Formula & Case & Theory & Remark & Result \\
\hline
diamond C(111):H surface (one H per top-layer C) & band of the bend of CH bonded to three C (mixed with the motion of the slab's own bonds; 32 modes per cell), 0.9 nm² cell & r2SCAN+rVV10 & - & harmonic wave number of the lowest-energy mode in the band 1233 cm⁻¹; max. harmonic freq. in the band 1315 cm⁻¹ \\
β-Si3N4(0001) (NH2: 6.0 nm⁻², NH: 6.0 nm⁻²) & band of the antisymmetric C-H stretch of CH3 bonded to Si (2 modes per cell) at the reacting site after the step N-H* + SiMe2(NMe2)2 → N-SiMe(NMe2)2* + CH4, 1.5 nm² cell & r2SCAN+rVV10 & such values missed their lab check in r2SCAN+rVV10; the product may have lower forms & harmonic wave number of the lowest-energy mode in the band 3079 cm⁻¹; max. harmonic freq. in the band 3098 cm⁻¹ \\
hydroxylated α-Al2O3(0001) with a bridging OH density of 15.3 nm⁻² & band of the antisymmetric Mo-F stretch of F bonded to Mo (4 modes per cell) at the reacting site before the step O-MoF5* + H2O → O-MoF4(OH)* + HF (earlier: MoF6 binds at O-H and loses F as HF), 1.4 nm² cell & r2SCAN+rVV10 & such values missed their lab check in r2SCAN+rVV10; less sure, as it couples to atoms that were held & harmonic wave number of the lowest-energy mode in the band 567 cm⁻¹; max. harmonic freq. in the band 628 cm⁻¹; harmonic frequency (E ⊥ surface) 601 cm⁻¹; harmonic frequency ω as probed by a surface-parallel IR field 617 cm⁻¹ \\
zinc-blende ZnS(110) slab bearing two intact H2S, one SH and one H for every three surface Zn atoms & band of the scissor of SH2 bonded to Zn (4 modes per cell), 1.2 nm² cell & r2SCAN+rVV10 & - & harmonic wave number of the lowest-energy mode in the band 1158 cm⁻¹; max. harmonic freq. in the band 1180 cm⁻¹ \\
clean p(2×2)-reconstructed Si(100) surface with asymmetric dimers & band of the rock of CH3 bonded to C (mixed with the C-C stretch of CH3 bonded to C; rock of CH3 bonded to N; the 2nd highest in wavenumber of 4 such; 5 modes per cell) at the reacting site after the step Hf(NEtMe)4 → Hf(NEtMe)3* + NEtMe*, 1.2 nm² cell & r2SCAN+rVV10 & the product may have lower forms & harmonic wave number of the lowest-energy mode in the band 1068 cm⁻¹; max. harmonic freq. in the band 1102 cm⁻¹; harmonic frequency (E ⊥ surface) 1071 cm⁻¹; harmonic frequency ω as probed by a surface-parallel IR field 1091 cm⁻¹ \\
4H-SiC(0001):OH (1 OH per top Si) & band of the umbrella of CH3 bonded to Si (3 modes per cell) at the reacting site after the step O-H* + SiMe3(NMe2) → O-SiMe3* + HNMe2, 1.0 nm² cell & r2SCAN+rVV10 & an idealized termination; the product may have lower forms & harmonic wave number of the lowest-energy mode in the band 1258 cm⁻¹; max. harmonic freq. in the band 1277 cm⁻¹; harmonic frequency (E ⊥ surface) 1275 cm⁻¹; harmonic frequency ω as probed by a surface-parallel IR field 1261 cm⁻¹ \\
fully H-covered Ge(110) surface (one terminal H per first-layer Ge) & band of the bend of GeH bonded to three Ge (24 modes per cell), 1.4 nm² cell & r2SCAN+rVV10 & - & harmonic wave number of the lowest-energy mode in the band 553 cm⁻¹; max. harmonic freq. in the band 590 cm⁻¹ \\
HfO2(-111) (monoclinic, hydroxylated, terminal OH 2.3/nm², bridging OH 2.3/nm²) & band of the Hf-Cl stretch of Cl bonded to Hf (mixed with the skeletal bend at Hf bonded to seven O; 2 modes per cell) at the reacting site after the step O-HfCl3* + H2O → O-HfCl2(OH)* + HCl (earlier: HfCl4 binds at O-H and loses Cl as HCl), 1.3 nm² cell & r2SCAN+rVV10 & such values missed their lab check in r2SCAN+rVV10; the product may have lower forms; less sure, as it couples to atoms that were held & harmonic wave number of the lowest-energy mode in the band 357 cm⁻¹; max. harmonic freq. in the band 377 cm⁻¹ \\
pristine Ru(0001) & band of the umbrella of CH3 bonded to Ru and Si (2 modes per cell) at the reacting site before the step Cl* + SiMe3* → SiMe3Cl (earlier: SiMe3Cl dissociates at its bond to Cl), 1.0 nm² cell & r2SCAN+rVV10 & such values missed their lab check in r2SCAN+rVV10 & harmonic wave number of the lowest-energy mode in the band 1295 cm⁻¹; max. harmonic freq. in the band 1307 cm⁻¹ \\
NH2/H-terminated AlN(10-10) (one NH2 on each surface Al, one H on each surface N) & band of the rock of NH2 bonded to Al (mixed with the wag of NH2 bonded to Al; the lower in wavenumber of 2 such; 4 modes per cell) at the reacting site after the step N-H* + HfCl4 → N-HfCl3* + HCl, 0.9 nm² cell & r2SCAN+rVV10 & noisy force constants; the product may have lower forms; less sure, as it couples to atoms that were held & harmonic wave number of the lowest-energy mode in the band 659 cm⁻¹; max. harmonic freq. in the band 706 cm⁻¹ \\
Si0.5Ge0.5(001)-(2×1) with all other surface sites capped by H & band of the umbrella of SiH3 bonded to Si (2 modes per cell) at the reacting site after the step Si2H6(g) → SiH3* + SiH3* (at the two atoms of one dimer (bare Si and bare Si)), 2.5 nm² cell & r2SCAN+rVV10 & the product may have lower forms & harmonic wave number of the lowest-energy mode in the band 849 cm⁻¹; max. harmonic freq. in the band 865 cm⁻¹; harmonic frequency (E ⊥ surface) 865 cm⁻¹; harmonic frequency ω as probed by a surface-parallel IR field 849 cm⁻¹ \\
a-SiO2 terminated by OH at an areal density of 4.1 nm⁻² & band of the O-H stretch of OH bonded to Si (2 modes per cell) at the reacting site before the step O-H* + SiMe3Cl → O-SiMe2Cl* + CH4, 1.5 nm² cell & r2SCAN+rVV10 & such values missed their lab check in r2SCAN+rVV10; one small patch, and a learned potential made the glass & harmonic wave number of the lowest-energy mode in the band 3831 cm⁻¹; max. harmonic freq. in the band 3861 cm⁻¹; harmonic frequency (E ⊥ surface) 3859 cm⁻¹; harmonic frequency ω as probed by a surface-parallel IR field 3835 cm⁻¹ \\
GaN(0001) with NH2 and NH3 coadsorbed in a 3:1 ratio and occupying all top-layer Ga sites & band of the antisymmetric deformation of NH3 bonded to Ga (mixed with the scissor of NH2 bonded to Ga; 6 modes per cell), 1.0 nm² cell & r2SCAN+rVV10 & the slab has an unscreened polarization field & harmonic wave number of the lowest-energy mode in the band 1641 cm⁻¹; max. harmonic freq. in the band 1682 cm⁻¹; harmonic frequency (E ⊥ surface) 1661 cm⁻¹; harmonic frequency ω as probed by a surface-parallel IR field 1671 cm⁻¹ \\
hydroxylated m-ZrO2(-111) surface at a bridging OH coverage of 4.5 nm⁻² & band of the O-H stretch of OH bonded to two Zr (5 modes per cell) at the reacting site before the step O-H* + HfCl4 → O-HfCl3* + HCl, 1.3 nm² cell & r2SCAN+rVV10 & such values missed their lab check in r2SCAN+rVV10 & harmonic wave number of the lowest-energy mode in the band 3745 cm⁻¹; max. harmonic freq. in the band 3777 cm⁻¹ \\
hydroxylated MgO(111), with 13.1 bridging OH per nm² & band of the bend of OH bonded to three Mg (the higher in wavenumber of 2 such; 4 modes per cell) at the reacting site after the step O-H* + HfCl4 → O-HfCl3* + HCl, 0.9 nm² cell & r2SCAN+rVV10 & such values missed their lab check in r2SCAN+rVV10; the product may have lower forms & harmonic wave number of the lowest-energy mode in the band 736 cm⁻¹; max. harmonic freq. in the band 753 cm⁻¹; harmonic frequency (E ⊥ surface) 750 cm⁻¹; harmonic frequency ω as probed by a surface-parallel IR field 744 cm⁻¹ \\
hydroxylated hexagonal La2O3(0001) surface with 10.0 OH/nm² & band of the O-H stretch of OH bonded to three La (8 modes per cell), 1.2 nm² cell & r2SCAN+rVV10 & such values missed their lab check in r2SCAN+rVV10; one of several forms of this termination & harmonic wave number of the lowest-energy mode in the band 3764 cm⁻¹; max. harmonic freq. in the band 3817 cm⁻¹; harmonic frequency (E ⊥ surface) 3799 cm⁻¹; harmonic frequency ω as probed by a surface-parallel IR field 3779 cm⁻¹ \\